Computed values

According to SCAN+rVV10, MnP-type PdSi has an E_form of -0.6 eV per atom. Experiment gives PdSi (Pnma) a formation enthalpy of -57.7 kJ/mol (298 K).
At the PET-OMat-S (machine-learned potential) level, orthorhombic BaBiCuTe₂Se (space group No. 36) shows an E_form of -0.7 eV per atom.
At the AM05 level, YGaSn (space group P6/mmm) shows an E_form of -0.5 eV per atom.
According to DFT-r2SCAN, EuMg2La (space group Fm-3m) has an E_form of -0.1 eV per atom.
According to r2SCAN+SOC, tetragonal SrMgAg₅ (space group No. 119) (remark: doubtful: it includes the strain energy of another functional's geometry) has an E_form of -0.2 eV per atom.
At the rVV10 level, triclinic C₆H₅FN₂ (space group No. 2) shows an E_form of -0.2 eV per atom.
According to SevenNet-l3i5 (machine-learned potential), tetragonal MgInSnAs (space group No. 99) has an E_form of -0.1 eV per atom.
At the MS0 level, hexagonal HfCo₆Ge₆ (space group No. 191) (remark: doubtful: it includes the strain energy of another functional's geometry) shows an E_form of -0.4 eV per atom.